rhenium iron aluminum silicide Re2Fe2Al2Si5 in P-4c2, temperature: 300 by Boltzmann equation in PET-MAD, on a structure that the potential relaxed and DFT didn't → κ_C/(κ_P + κ_C) at 300 K (phonon BTE, ML potential) 8.00 %, Γ_4ph/Γ_total of heat-carrying modes (300 K, BTE, ML potential) 3.0 %, Λ_50 at 300 K (phonon BTE, MLIP) 50.8 nm, lattice thermal conductivity κ_a at 300 K (Boltzmann transport, ML potential) 6.62 W/(m·K), lattice thermal conductivity κ_b at 300 K from BTE calculations with an ML potential 6.62 W/(m·K), lattice thermal conductivity along the c axis at 300 K (BTE, MLIP) 4.62 W/(m·K)